DFT results

Task: estimate the PBE0-D3(BJ)//ωB97X-D3(BJ) result for the gas-phase ion-pair formation e⁻ + Au(CO) → Au⁻ + CO⁺ + e⁻ (remark: not checked against measurements).
Answer: thermochemical threshold energy at 0 K 12.68 eV

Q: What does DFT (r2SCAN) give for a Zn atom (bonded to 4 O; 3.77 Å from the defect) at interstitial H (charge -1; as H on metal; nearest metals Zn at 1.7 Å, In at 1.9 Å, Zn at 3.2 Å, Ga at 3.3 Å and Ga at 3.3 Å) in a-In–Ga–Zn–O with cation ratio In:Ga:Zn = 1:1:2 (remark: not checked against measurements; a learned potential made the glass; usually not the lowest form at this charge; without the cell's charged background, about 0.2 eV higher per unit of positive charge; with the core hole its sign may differ)?
A: The initial-state Zn 1s binding-energy shift (relative to its element's mean in the defect-free film) is -0.35 eV and the initial-state Zn 1s binding-energy shift (relative to the same atom without the defect) is 0.02 eV.